Simulation summary

* BaHg₅ in #191: r2SCAN ρ 11.05 g/cm³, energy above the convex hull of competing phases 68 meV atom⁻¹, cohesive energy (E_coh) 1.03 eV per atom, total DOS at the Fermi energy 0.51 per eV per atom
* GeAsH in #156: r2SCAN+rVV10 total magnetic moment per atom 0.00 μ_B/atom
* LiAgTe₆ (011) surface in #1: r2SCAN+rVV10 surface energy per unit area 0.35 J m-2
* NiRhIn₂ in #225: r2SCAN+rVV10 ΔE_f -0.30 eV per atom
* Ca₂FeNbO₆ in #146: r2SCAN+U, at 0 K, by one route P_sp 39.3 μC/cm²
* orthorhombic scandium tungstate: r2SCAN bulk modulus 35 GPa
* Zr4Zn3 in P6/mmm: r2SCAN V/N 18.9 Å^3/atom
* CsIr3Te8 in P-1: r2SCAN bulk modulus 27 GPa
* CaInGaO4 in Pnma: HSE06 total magnetic moment per atom 0.00 μ_B/atom
* strontium lanthanum aluminate (11-1) surface in #14: r2SCAN surface energy per unit area 1.09 J m-2
* Sc₂FeCu (111) surface in #225: r2SCAN workfunction 3.33 eV
* MgNbB₄ (031) surface in #47: r2SCAN workfunction 4.21 eV